With rev-vdW-DF2//r²SCAN+rVV10, we obtain for α-quartz SiO2(10-10) with 7.6 vicinal silanols per nm², after adsorbing 1.5 HF per nm² (A = 1.31 nm² per surface cell) a modification-induced vacuum level shift, measured against the potential deep inside the slab of 0.04 eV.

With rev-vdW-DF2//r²SCAN+rVV10, we obtain for the Si(111) surface with every top-layer Si capped by one OH, after 5.2 OH per nm² are exchanged for F (A = 1.15 nm² per surface cell) (remark: r2SCAN+rVV10 missed its lab check on level shifts) a modification-induced vacuum level shift, measured against the potential deep inside the slab of 1.28 eV.

With rev-vdW-DF2//r²SCAN+rVV10, we obtain for initially clean a-InGaZnO$_{4}$ after O → 2 Cl exchange at 6.0 O sites per nm² (A = 1.16 nm² per surface cell) (remark: a rebuilt layer, which a real surface needn't reach; one patch of a glass that a learned potential made) a modification-induced vacuum level shift, measured against the potential deep inside the slab of 1.29 eV.

Calculations on HF-modified GaN(0001) (1.0 HF adsorbed per nm², top Ga initially 75% OH-capped and 25% H$_{2}$O-capped) (A = 1.05 nm² per surface cell) with RPBE//r²SCAN+rVV10 (remark: a rebuilt layer, which a real surface needn't reach; the polar slab has an unscreened field; the starting surface has a lower form) yield a modification-induced vacuum level shift, measured against the potential deep inside the slab of 0.50 eV.

With RPBE//r²SCAN+rVV10, we obtain for GeO$_{2}$(110) (rutile, initially clean) following 1:2 O-to-Br exchange of 3.7 O/nm² (A = 1.07 nm² per surface cell) (remark: a rebuilt layer, which a real surface needn't reach; sensitive to the slab's thickness; this coverage is unstable against its neighbours, or a lower structure was missed) a modification-induced vacuum level shift, measured against the potential deep inside the slab of 0.08 eV.

With r²SCAN+rVV10, we obtain for initially bare rutile TiO2(110), after replacing 1.7 O per nm² by S (A = 1.15 nm² per surface cell) (remark: sensitive to the slab's thickness) a modification-induced vacuum level shift, measured against the potential deep inside the slab of 0.20 eV.